Calculated properties

| Formula | Space group | Case | Method | Remark | Result |
|---|---|---|---|---|---|
| amorphous GeSe | - | reaction Ge-Ge + NH3 → Ge-NH2 + H-Ge of one molecule with one Ge-Ge bond, mean over 3 typical bonds | r2SCAN+rVV10 | barely checked against measurements; a learned potential made the glass; probably about 0.2 eV too low, to judge by coupled cluster on molecules; many such bonds gave no path; at some sites the attacked bond doesn't fully break; at some sites it includes a lasting rearrangement of the glass | TS energy (relative to the isolated molecule and bare glass) 2.23 eV |
| elemental ruthenium (Ru) | P63/mmc | C_i-O_i defect pair, pair at 4.14 Å in a cell of 96 lattice sites, no bridging host atoms, 6 Ru in the first shell of C, 4 in that of O | r²SCAN | not checked against measurements; may not be converged with the cell's size | E_bind (> 0 attractive, < 0 repulsive) 0.021 eV |
| beta-gallium sesquioxide | - | silver-on-gallium substitution, charge -1, spin 1/2, on the Ga site with 6 O at a mean 2.00 Å, about C1 symmetry, nucleus: Ga with 6 O at 1.90 to 2.09 Å, 3.08 Å from the atom with the most spin | PBEsol on HSE06 geometries | the isotropic part lacks core polarization | isotropic hf interaction constant a of ⁶⁹Ga -12.6 MHz; axial hyperfine coupling constant b of ⁶⁹Ga (with A∥ = a + 2b) 0.29 MHz |
| a-In-Ga-O (cation ratio In:Ga = 1:5) | - | In atom (with a share of the trapped electrons; neighbours O at 2.11, 2.19, 2.24 and 2.30 Å; nearest metal Ga at 2.62 Å; 3.51 Å from the defect) at an O vacancy holding one H (charge -1; as H on metal; the missing O was bonded to 3 Ga; nearest metals Ga at 1.9 Å, Ga at 2.1 Å, Ga at 2.2 Å, Ga at 3.2 Å and Ga at 3.3 Å) | r²SCAN | not checked against measurements; a learned potential made the glass; metals trap two of the electrons, and in HSE06 such forms are almost never as stable as charge +1; without the cell's charged background, about 0.2 eV higher per unit of positive charge; with the core hole its sign may differ | initial-state In 1s core-level binding energy shift relative to the In average in the defect-free film -0.33 eV; In 1s BE shift (initial state only, same atom, defective minus pristine) -0.54 eV |